DFT results

CaF2 (space group Fm-3m), fluorite-type structure, in shear on (001) along [110], other stresses relaxed | r²SCAN | distance between the Ca-F neighbours that the load stretches most (at 17.5% shear strain) 2.542 Å